Computed values

Calculations on F_S in gallium(III) sulfide (Imm2) (Wyck. 2a, frac. coords. 0 0 0.24) with HSE06 yield a (+1/−1) thermodynamic transition level above the valence band edge of 1.67 eV, a (+1/−1) thermodynamic transition level below the conduction band edge of 0.92 eV, a (−1/−3) thermodynamic transition level above the valence band edge of 2.56 eV and a (−1/−3) thermodynamic transition level below the conduction band edge of 0.02 eV.
Calculations on Ni_Ge in K2NiF4-type calcium orthogermanate with r2SCAN with HSE06 band edges (remark: further charges may be stable) yield a (0/−1) thermodynamic transition level above the valence band edge of 1.91 eV, a (0/−1) thermodynamic transition level below the conduction band edge of 3.18 eV, a (−1/−2) thermodynamic transition level above the valence band edge of 2.62 eV and a (−1/−2) thermodynamic transition level below the conduction band edge of 2.46 eV.
With HSE06, we obtain for F_Te in MgHg2CdTe4 (I-42m) a (+1/0) thermodynamic transition level above the valence band edge of 1.11 eV and a (+1/0) thermodynamic transition level below the conduction band edge of 0.00 eV.
With r2SCAN with HSE06 band edges, we obtain for Co_Li in rhombohedral lithium niobate (R3c) (remark: further charges may be stable) a (+4/+3) thermodynamic transition level above the valence band edge of 0.96 eV, a (+4/+3) thermodynamic transition level below the conduction band edge of 4.07 eV, a (+3/+2) thermodynamic transition level above the valence band edge of 1.48 eV, a (+3/+2) thermodynamic transition level below the conduction band edge of 3.55 eV, a (+2/+1) thermodynamic transition level above the valence band edge of 2.71 eV and a (+2/+1) thermodynamic transition level below the conduction band edge of 2.32 eV.
Calculations on Gd_Bi in Bi2Mg4O9 (P-3c1) with r2SCAN with HSE06 band edges (remark: further charges may be stable; 4f levels left out) yield a (−1/−2) thermodynamic transition level above the valence band edge of 2.07 eV and a (−1/−2) thermodynamic transition level below the conduction band edge of 0.78 eV.
With HSE06, we obtain for S on Si's site in Ca2SiS4 (Pnma) a (+2/+1) thermodynamic transition level above the valence band edge of 1.00 eV, a (+2/+1) thermodynamic transition level below the conduction band edge of 3.25 eV, a (+1/0) thermodynamic transition level above the valence band edge of 1.28 eV, a (+1/0) thermodynamic transition level below the conduction band edge of 2.98 eV, a (0/−1) thermodynamic transition level above the valence band edge of 2.30 eV and a (0/−1) thermodynamic transition level below the conduction band edge of 1.95 eV.
With r2SCAN with HSE06 band edges, we obtain for Si_B in orthorhombic bismuth triborate (Wyck. 4a, frac. coords. 0.07 0.67 0.55) (remark: further charges may be stable) a (+1/0) thermodynamic transition level above the valence band edge of 4.55 eV and a (+1/0) thermodynamic transition level below the conduction band edge of 0.82 eV.
Calculations on N_O in YCuW2O8 (P-1) (Wyckoff 2i, at 0.46 0.3 0.52 in direct coordinates) with r2SCAN with HSE06 band edges (remark: further charges may be stable) yield a (0/−1) thermodynamic transition level above the valence band edge of 0.58 eV and a (0/−1) thermodynamic transition level below the conduction band edge of 1.78 eV.
Calculations on Ca vacancy in Ca3In2As4 (Pnnm) (site 4g at 0.28 0.2 0) with r2SCAN+rVV10 with HSE06 band edges yield a (0/−1) thermodynamic transition level above the valence band edge of 0.01 eV, a (0/−1) thermodynamic transition level below the conduction band edge of 0.86 eV, a (−1/−2) thermodynamic transition level above the valence band edge of 0.04 eV and a (−1/−2) thermodynamic transition level below the conduction band edge of 0.83 eV.
With HSE06, we obtain for Li_Nb in Li4Ta3NbO12 (R3) a (+1/0) thermodynamic transition level above the valence band edge of 1.70 eV, a (+1/0) thermodynamic transition level below the conduction band edge of 3.48 eV, a (0/−4) thermodynamic transition level above the valence band edge of 2.02 eV and a (0/−4) thermodynamic transition level below the conduction band edge of 3.17 eV.
Calculations on Pr_Ca in BaCaZnP2 (Cmc21) with r2SCAN+rVV10 with HSE06 band edges (remark: 4f levels left out) yield a (+1/0) thermodynamic transition level above the valence band edge of 1.18 eV and a (+1/0) thermodynamic transition level below the conduction band edge of 0.02 eV.
With HSE06, we obtain for Na_Rb in Rb3PdH5 (P4/mbm) (4h site at (0.18, 0.68, 0.5)) a (+2/0) thermodynamic transition level above the valence band edge of 1.37 eV and a (+2/0) thermodynamic transition level below the conduction band edge of 2.44 eV.